First-principles data

vdW-DF-C09 predicts that CdSe₃Te₂Zn₄ in Imm2 (remark: doubtful: it includes the strain energy of another functional's geometry) has an energy of formation of -0.42 eV/atom.
AM05 gives a substitutional Pb impurity at the Sb site in Hf₆InSb in Pm-3 (1 of 4 replaced) (remark: doubtful: it includes the strain energy of another functional's geometry) a substitution energy of 1.03 eV.
r²SCAN predicts that a substitutional Ti impurity at the Fe site (15-fold site) in xifengite (Fe₅Si₃) (1 of 20 replaced) has a density of states within about 0.4 eV of the Fermi level of 0.556 states/eV per atom, a spin polarisation near the Fermi level of -38.90 %, a net spin moment of the cell of 36.34 μB and a largest spin moment on one atom of 2.891 μB.
MS0 predicts that a neutral Pb-on-S antisite (site 1 of 3) in Pb4CdS5 in Immm (30-atom cell, from the pure elements) (remark: doubtful: it includes the strain energy of another functional's geometry) has a defect formation energy of 3.13 eV.
GGA-PBEsol gives the (010) surface of Al3BNP3 in Cm (7.0 Å film) an electron affinity of 4.30 eV.
r2SCAN+SOC gives a neutral N interstitial in Zr6CN in P-31c (32-atom cell) a density of states within about 0.4 eV of the Fermi level of 0.800 states/eV per atom.
HISS predicts that CuLaO₃(010) surface in Pbcm (thickness t = 12.6 Å) has an ionization energy of 6.23 eV.
SevenNet-0 (machine-learned potential) predicts that AlFe₃I₄Y₄ in Cm (remark: doubtful: it includes the strain energy of another functional's geometry) has an energy of formation of -0.81 eV/atom.
PET-OMat-S (machine-learned potential) predicts that MoNi₆Zn in P4/mmm has a volume of 11.6 Å³/atom.
r²SCAN predicts that a substitutional Lu impurity at the La site (12-fold site) in Cu₃La₃Pd in C2 (1 of 15 replaced) has a density of states within about 0.4 eV of the Fermi level of 0.769 states/eV per atom.
v2-sregTM predicts that neutral interstitial H in GaLa₃O in P4/mmm (25-atom host supercell) has a density of states within about 0.4 eV of the Fermi level of 0.834 states/eV per atom.
PBEsol+DMFT predicts that a neutral Sb vacancy in BaFe4Sb12 in Im-3 (34-atom cell) has a largest lasting moment of a d shell in the paramagnet of 1.517 μB and a largest instantaneous moment of a d shell of 2.108 μB.
HSE06 predicts that AlGa₅Sn in P4/mmm has a density of states within about 0.4 eV of the Fermi level of 0.334 states/eV per atom.
GGA-PBEsol gives a substitutional Bi impurity at the Cd site (next to 2 S and 2 Se) in Cd₄S₃Se in P-4m2 (1 of 16 replaced) a substitution energy of 2.08 eV.
r²SCAN gives a neutral Zr-on-Hf antisite defect in HfN₆Zr₅ in P-6m2 (48-atom host supercell) a density of states within about 0.4 eV of the Fermi level of 0.244 states/eV per atom.
r²SCAN gives TbPt2In in P63/mmc a density of states within about 0.2 eV of the Fermi level of 0.959 states/eV per atom, a spin polarisation near the Fermi level of -46.14 % and a largest spin moment on one atom of 5.874 μB.